Calculated properties

Formula & Symmetry & Case & Method & Remark & Isotropic ¹⁷⁷Hf hyperfine coupling a [MHz] & Axial ¹⁷⁷Hf hyperfine coupling b (A∥ = a + 2b) [MHz] \\
\hline
m-hafnium oxide & - & interstitial tantalum atom (Ta_i), charge 0, spin 1/2, about C1 symmetry, nucleus: Hf with 7 O at 2.07 to 2.30 Å and 1 Ta at 2.60 Å, 2.6 Å from the atom with the most spin & r2SCAN on HSE06 geometries & hardly checked against measurements for such a metal; the orbital term is left out, and may be large; the isotropic part lacks core polarization & -6.22 & 3.28 \\
ordered Hf0.5Zr0.5O2 & Pc, #7 & carbon substitutional on oxygen (C_O), polar orthorhombic phase, Hf and Zr in alternate (001) planes, charge +3, spin 1/2, on the O site with 2 Hf and 2 Zr at a mean 2.19 Å, about C1 symmetry, nucleus: Hf with 7 O at 2.04 to 2.27 Å, 4.8 Å from the atom with the most spin & PBEsol on HSE06 geometries & the isotropic part lacks core polarization & 15.2 & 0.66 \\